First-principles data

Task: estimate the PBEsol result for Sc2SbSe (space group P4/mmm, No. 123).
Answer: elastic constant C13 22.04 GPa, elastic constant C33 196.2 GPa, elastic constant C44 30.27 GPa, Drude plasma energy (mean over directions) 4.218 eV, Drude plasma energy (in the basal plane) 4.128 eV and Drude plasma energy (along c) 4.394 eV